Simulation summary

monoclinic NaBiO2 (C2/c) was studied in r²SCAN, where its elastic modulus c11 equals 81.1 GPa, its elastic modulus c12 equals 20.7 GPa, its elastic modulus c13 equals 56.2 GPa, its elastic modulus c22 equals 53.5 GPa, its elastic modulus c23 equals 32.5 GPa and its elastic modulus c33 equals 128 GPa.

tetragonal NiIr3Zn4 (I4/mmm) was studied in r²SCAN, where its ⟨V_Bader⟩(Ni) equals 11.9 Å^3, its ⟨V_Bader⟩(Ir) equals 17.8 Å^3 and its ⟨V_Bader⟩(Zn) equals 9.9 Å^3.